Compound	Symmetry	Case	Theory	Remark	Overall reaction energy per removed atom [eV]
fluorinated monoclinic ZrO2(-111), with 18.0 F per nm²	-	reaction Zr* + 4 F* + 3 H(Me2amd)(g) → Zr vacancy + ZrF(Me2amd)3(g) + 3 HF(g) (Me2amd = N,N'-dimethylacetamidinate) at a top Zr atom (originally bonded to 6 F; already out on the surface, 6.4 Å from its lattice site), in a rebuilt form of the surface, 1.33 nm² cell	ωB97M-V//r²SCAN+rVV10	r2SCAN+rVV10 missed its lab check on which materials etch; the surface has many rebuilt forms, and lower ones may exist; the surface is metastable, as it has a lower form	3.83
CaF₂ bulk	Fm-3m	etch reaction CaF2(s) + 2 pyridine(g) → CaF2(py)2(g) (py = pyridine)	ωB97M-V//r²SCAN+rVV10	only r2SCAN+rVV10 has a lab check's verdict	2.53
LaCl₃ (101̄0) surface	-	reaction La* + 3 Cl* + 2 Hdmae(g) → La vacancy + LaCl(dmae)2(g) + 2 HCl(g) (dmae = 2-dimethylaminoethoxide) at a top La atom (originally bonded to 8 Cl), surface area of 1.96 nm² per cell	RPBE//r²SCAN+rVV10	r2SCAN+rVV10 missed its lab check on which materials etch	2.65
fivefold site of ScF₃(100)	-	reaction Sc* + 3 F* + Hacnac(g) → Sc vacancy + ScF2(acnac)(g) + HF(g) (acnac = 4-iminopent-2-en-2-olate) at a top Sc atom (originally bonded to 5 F), surface area of 1.62 nm² per cell	r²SCAN+rVV10	this method missed its lab check on which materials etch; includes a rearrangement of the surface; the vacancy's form may be peculiar to r2SCAN+rVV10	4.81
6-coordinate surface site on α-AlF₃(011̄2)	-	reaction Al* + 3 F* + Hacnac(g) → Al vacancy + AlF2(acnac)(g) + HF(g) (acnac = 4-iminopent-2-en-2-olate) at a top Al atom (originally bonded to 6 F), surface area of 1.92 nm² per cell	HSE06-D3(BJ)//r²SCAN+rVV10	r2SCAN+rVV10 missed its lab check on which materials etch	4.21
fluorinated α-Al2O3(0001), with 10.2 F per nm²	-	reaction Al* + 3 F* + 2 iPrOH(g) → Al vacancy + AlF(OiPr)2(g) + 2 HF(g) at a top Al atom (originally bonded to 3 F and 3 O), in a rebuilt form of the surface, 1.37 nm² cell	RPBE//r²SCAN+rVV10	r2SCAN+rVV10 missed its lab check on which materials etch; the surface has many rebuilt forms, and lower ones may exist	3.91
SnF₄ (001) surface	-	reaction Sn* + 4 F* + 2 Zn(C2H5)2(g) → Sn vacancy + SnF2(C2H5)2(g) + 2 ZnF(C2H5)(g) at a top Sn atom (originally bonded to 6 F), surface area of 1.65 nm² per cell	r²SCAN+rVV10	this method missed its lab check on which materials etch	3.01
CdF₂ (111) surface	-	reaction Cd* + 2 F* + Zn(C2H5)2(g) → Cd vacancy + CdF(C2H5)(g) + ZnF(C2H5)(g) at a top Cd atom (originally bonded to 7 F), surface area of 1.50 nm² per cell	r²SCAN+rVV10	this method missed its lab check on which materials etch	4.01
MnCl₂ (101̄4) surface	-	reaction Mn* + 2 Cl* + Hacnac(g) → Mn vacancy + MnCl(acnac)(g) + HCl(g) (acnac = 4-iminopent-2-en-2-olate) at a top Mn atom (originally bonded to 5 Cl), surface area of 1.58 nm² per cell	RPBE//r²SCAN+rVV10	r2SCAN+rVV10 missed its lab check on which materials etch	1.22
fluorinated In₂O₃(111) surface of the bixbyite phase at a F coverage of 3.4 nm⁻²	-	reaction In* + 3 F* + Hdmae(g) → In vacancy + InF2(dmae)(g) + HF(g) (dmae = 2-dimethylaminoethoxide) at a top In atom (originally bonded to 3 O and 3 F), surface area of 1.78 nm² per cell	r²SCAN+rVV10	this method missed its lab check on which materials etch	5.74
α-phase PdCl₂(110)	-	reaction Pd* + 2 Cl* + 2 HNMe2(g) → Pd vacancy + Pd(NMe2)2(g) + 2 HCl(g) at a top Pd atom (originally bonded to 4 Cl), surface area of 1.55 nm² per cell	rev-vdW-DF2//r²SCAN+rVV10	r2SCAN+rVV10 missed its lab check on which materials etch	5.02
CuCl (110) surface	-	reaction Cu* + Cl* + SMe2(g) → Cu vacancy + CuCl(SMe2)(g) at a top Cu atom (originally bonded to 3 Cl), surface area of 1.60 nm² per cell	rev-vdW-DF2//r²SCAN+rVV10	not checked against measurements; the whole slab distorted, so it may not be the real surface	0.65
β-ZrF₄ (100) surface	-	reaction Zr* + 4 F* + 4 Htfac(g) → Zr vacancy + Zr(tfac)4(g) + 4 HF(g) (tfac = trifluoroacetylacetonate) at a top Zr atom (originally bonded to 6 F), surface area of 1.54 nm² per cell	rev-vdW-DF2//r²SCAN+rVV10	r2SCAN+rVV10 missed its lab check on which materials etch	2.69
SrF₂ (111) surface	-	reaction Sr* + 2 F* + en(g) → Sr vacancy + SrF2(en)(g) (en = ethylenediamine) at a top Sr atom (originally bonded to 7 F), surface area of 1.29 nm² per cell	rev-vdW-DF2//r²SCAN+rVV10	not checked against measurements	4.87
CuBr bulk	F-43m	etch reaction CuBr(s) + PMe3(g) → CuBr(PMe3)(g)	rev-vdW-DF2//r²SCAN+rVV10	only r2SCAN+rVV10 has a lab check's verdict	-0.13
fivefold site of GaF₃(011̄2)	-	reaction Ga* + 3 F* + 3 Htfac(g) → Ga vacancy + Ga(tfac)3(g) + 3 HF(g) (tfac = trifluoroacetylacetonate) at a top Ga atom (originally bonded to 5 F), surface area of 2.01 nm² per cell	rev-vdW-DF2//r²SCAN+rVV10	r2SCAN+rVV10 missed its lab check on which materials etch	2.72